DFT results

DFT-HSE06 gives the Va<sub>Si</sub>–C<sub>Si</sub> pair in 3C-SiC (3C polytype, charge -1, spin 3/2, about Cs symmetry, nucleus: C with 1 C at 1.57 Å and 2 Si at 1.89 Å, with the most spin) an isotropic ¹³C hyperfine coupling constant of 44.3 MHz, a ¹³C anisotropic hyperfine parameter b (A∥ = a + 2b) of 21.6 MHz, a Voronoi atomic spin population ρ of 0.718 electrons, a net s-electron spin within the atom's projector augmented-wave sphere of 0.031 electrons and a p contribution to the site's PAW-sphere spin magnetisation of 0.367 electrons.

r2SCAN on HSE06 geometries predicts that Mg on C's site next to O on C's site in C (space group Fd-3m) (charge +1, spin 3/2, about Cs symmetry, nucleus: C with 3 C at 1.47 to 1.51 Å and 1 Mg at 1.87 Å, 3.27 Å from the atom with the most spin, mean of 2 alike) (remark: the ground state is unsure; in a test radical the isotropic part was over 25% off the all-electron value) has an isotropic ¹³C hyperfine coupling constant of 28.7 MHz and a ¹³C anisotropic hyperfine parameter b (A∥ = a + 2b) of 18.5 MHz.